DFT results

Compound  Case  Functional  Remark  Length of the new Zr-O bond in the product [Å]
Si(100)-2×1 surface with one OH and one H per dimer and all OH groups aligned on one side of the row  reaction O-H* + O-Zr(C5H5)(NMe2)2* → (O)2Zr(C5H5)(NMe2)* + HNMe2 (later ligand exchange; following O-H* + ZrCp(NMe2)3 → O-Zr(C5H5)(NMe2)2* + HNMe2; the grafted Zr is bonded to one O of the surface), 1.18 nm² cell  r2SCAN+rVV10  may be largely strain  2.01
hydroxylated monoclinic HfO2(001), with 7.6 bridging OH per nm²  reaction O-Zr(NMe2)3* + H2O → O-Zr(NMe2)2(OH)* + HNMe2 (co-reactant's ligand exchange; following O-H* + Zr(NMe2)4 → O-Zr(NMe2)3* + HNMe2; the grafted Zr is bonded to two O and one OH of the surface), 1.06 nm² cell  r2SCAN+rVV10  -  1.96